DFT results

3R-ZnIn$_2$S$_4$, 2D sheet, 1-layer-thick film by MACE-MPA-0+D3(BJ) (machine-learned potential) => cleavage energy 0.48 J/m²